{"formula": "IrIn6", "sg": "P4/mmm", "case": "(001)-plane biaxial strain: -2%", "xc": "DFT-r2SCAN", "a-axis length [Å]": 4.497, "c [Å]": 8.210, "mass density [g/cm3]": 8.812, "⟨d_NN⟩ [Å]": 2.872, "shortest In nearest-neighbour distance [Å]": 2.748, "longest In–neighbour distance in the first coordination sphere [Å]": 3.381}
{"formula": "LaGaGe", "sg": "P6/mmm", "xc": "DFT-r2SCAN", "a-axis length [Å]": 4.335, "c [Å]": 8.726, "mass density [g/cm3]": 6.576, "⟨d_NN⟩ [Å]": 2.763}